Simulation summary

OH-terminated α-cristobalite SiO2(101), 4.9 single SiOH/nm², reaction O-Fe(iPr-amd)* + H2 → O-FeH* + HiPr-amd (co-reactant's ligand exchange; following O-H* + Fe(iPr-amd)2 → O-Fe(iPr-amd)* + HiPr-amd; the grafted Fe is bonded to one O and one OH of the surface; iPr-amd = N,N'-diisopropylacetamidinato), 1.63 nm² cell by HSE06-D3(BJ)//r2SCAN+rVV10 (remark: not checked against measurements) => energy of adsorption before reaction, with negative values for bound states -0.10 eV, reaction energy with both reactants and products at infinite separation 1.37 eV, product-complex energy relative to the separated reactants (products adsorbed, not yet desorbed) -0.31 eV, product desorption energy 1.68 eV